DFT results

C8H9NOSe (No. 2), pressurized to 1.5 GPa by HSE06+D3(BJ) (remark: doubtful) → me* 3.76 m₀
C26H18Se2 (No. 2) by r2SCAN+rVV10 (remark: doubtful) → me* 7.36 m₀
SnCsSb (No. 186) by r2SCAN → me* 0.19 m₀
C4H21NO6 (No. 11) by TASK → me* 0.88 m₀
HfK2Cs2S4 (No. 21) by PBEsol → me* 0.53 m₀
CH3N3O2S (P-1) by TM → me* 5.00 m₀
C14H4Se12 (No. 2), at the lattice parameters of C14H4S12 by rVV10 → me* 1.79 m₀
β-NaFeO2-type magnesium silicon nitride by LAK → me* 0.37 m₀
cubic Hf3N4 (I-43d), +2.4% uniaxial strain along [111] by GLLB-SC → me* 0.46 m₀
Xe (P63/mmc), at 6 GPa by rev-vdW-DF2 (remark: doubtful) → me* 0.46 m₀
InK2H5 (No. 123) by vdW-DF-cx → me* 0.40 m₀
Sn2Ir2SeS (No. 7), under biaxial strain of +1.2% in the (010) plane by HSE06 → me* 2.32 m₀
Ca2GaNbO6 (I4/m) by mBJ (remark: doubtful) → me* 2.60 m₀
RhYLiSb (No. 216) by r2SCAN+rVV10 → me* 0.38 m₀
C3H5N9 (No. 2), pressurized to 3 GPa by rVV10 → me* 1.79 m₀
TiHfCd2O6 (No. 146) by mBJ (remark: doubtful) → me* 5.66 m₀